crystal	symmetry	theory	result
BaMg3TiN4	Cm	r2SCAN shifted to the HSE06 gap	long-wavelength index of refraction 2.35; ion-clamped dielectric constant 5.54; index of refraction at 589 nm 2.48; Δn(λ → ∞) 0.102; birefringence Δn at 589 nm 0.130; Abbe number 14
triclinic CuBi₂F₁₂	P1̄	r2SCAN+rVV10 shifted to the HSE06 gap	long-wavelength index of refraction 1.72; ion-clamped dielectric constant 2.95; index of refraction at 589 nm 1.79; Δn(λ → ∞) 0.145; birefringence Δn at 589 nm 0.239; Abbe number 8.6
orthorhombic ZrMgBa₂Se₅	Cmc2₁	r2SCAN+rVV10 shifted to the HSE06 gap	long-wavelength index of refraction 2.56; ion-clamped dielectric constant 6.57; index of refraction at 589 nm 2.87; Δn(λ → ∞) 0.174; birefringence Δn at 589 nm 0.251; direct-transition absorption onset at α = 1 × 10⁴ cm⁻¹ 1.89 eV
monoclinic CuBiKCl₆	C2	r2SCAN+rVV10 shifted to the HSE06 gap	long-wavelength index of refraction 1.84; ion-clamped dielectric constant 3.40; index of refraction at 589 nm 1.90; Δn(λ → ∞) 0.104; birefringence Δn at 589 nm 0.125; direct-transition absorption onset at α = 1 × 10⁴ cm⁻¹ 2.60 eV
monoclinic Tb₂PrRb₃Te₆	C2/m	r2SCAN+rVV10 shifted to the HSE06 gap	long-wavelength index of refraction 2.48; ion-clamped dielectric constant 6.14; index of refraction at 589 nm 2.79; Δn(λ → ∞) 0.163; birefringence Δn at 589 nm 0.302; direct-transition absorption onset at α = 1 × 10⁴ cm⁻¹ 2.74 eV
hexagonal Sn₃Ca₂O₈	P6₃mc	r2SCAN shifted to the HSE06 gap	long-wavelength index of refraction 1.82; ion-clamped dielectric constant 3.32; index of refraction at 589 nm 1.85; Δn(λ → ∞) 0.079; birefringence Δn at 589 nm 0.083; Abbe number 37
tetragonal Ga₂SrBa₂O₆	I4/mmm	r2SCAN shifted to the HSE06 gap	long-wavelength index of refraction 1.96; ion-clamped dielectric constant 3.84; index of refraction at 589 nm 2.01; Δn(λ → ∞) 0.061; birefringence Δn at 589 nm 0.079; Abbe number 22
monoclinic Sc₂OCl₂	C2/m	r2SCAN+rVV10 shifted to the HSE06 gap	long-wavelength index of refraction 2.73; ion-clamped dielectric constant 7.43; index of refraction at 589 nm 2.55; Δn(λ → ∞) 0.424; birefringence Δn at 589 nm 1.052; direct-transition absorption onset at α = 1 × 10⁴ cm⁻¹ 0.63 eV
NaBaP	P-62m	r2SCAN+rVV10 shifted to the HSE06 gap	long-wavelength index of refraction 2.70; ion-clamped dielectric constant 7.28; index of refraction at 589 nm 3.25; Δn(λ → ∞) 0.001; birefringence Δn at 589 nm 0.108; direct-transition absorption onset at α = 1 × 10⁴ cm⁻¹ 1.67 eV
hexagonal LiNa₂As	P6₃/mmc	r2SCAN shifted to the HSE06 gap	long-wavelength index of refraction 2.60; ion-clamped dielectric constant 6.74; index of refraction at 589 nm 3.04; Δn(λ → ∞) 0.071; birefringence Δn at 589 nm 0.426; direct-transition absorption onset at α = 1 × 10⁴ cm⁻¹ 1.22 eV
triclinic C₁₅H₁₄N₃O₂Pd	P1̄	r2SCAN+rVV10 shifted to the HSE06 gap	long-wavelength index of refraction 1.96; ion-clamped dielectric constant 3.86; index of refraction at 589 nm 2.13; Δn(λ → ∞) 0.570; birefringence Δn at 589 nm 0.853; direct-transition absorption onset at α = 1 × 10⁴ cm⁻¹ 2.59 eV
cubic RuFeBa₂O₆	Fm3̄m	r2SCAN+U shifted to the HSE06 gap	long-wavelength index of refraction 2.53; ion-clamped dielectric constant 6.41; index of refraction at 589 nm 2.81; direct-transition absorption onset at α = 1 × 10⁴ cm⁻¹ 2.65 eV; theoretical absorption onset energy minus bandgap 0.34 eV; direct-transition absorption onset at α = 10 × 10⁴ cm⁻¹ 2.79 eV
Na2AgF4	P21/c	r2SCAN shifted to the HSE06 gap	long-wavelength index of refraction 1.53; ion-clamped dielectric constant 2.35; index of refraction at 589 nm 1.56; Δn(λ → ∞) 0.131; birefringence Δn at 589 nm 0.155; Abbe number 24
LiHgInF6	P42nm	r2SCAN shifted to the HSE06 gap	long-wavelength index of refraction 1.55; ion-clamped dielectric constant 2.40; index of refraction at 589 nm 1.56; Δn(λ → ∞) 0.027; birefringence Δn at 589 nm 0.028; Abbe number 51
monoclinic RuNiNa₄O₆	C2	r2SCAN+U shifted to the HSE06 gap	long-wavelength index of refraction 2.36; ion-clamped dielectric constant 5.56; index of refraction at 589 nm 3.30; Δn(λ → ∞) 0.411; birefringence Δn at 589 nm 1.782; direct-transition absorption onset at α = 1 × 10⁴ cm⁻¹ 2.05 eV
triclinic RuAs₃O₉	P1̄	r2SCAN shifted to the HSE06 gap	long-wavelength index of refraction 1.81; ion-clamped dielectric constant 3.27; index of refraction at 589 nm 1.86; Δn(λ → ∞) 0.119; birefringence Δn at 589 nm 0.150; direct-transition absorption onset at α = 1 × 10⁴ cm⁻¹ 2.63 eV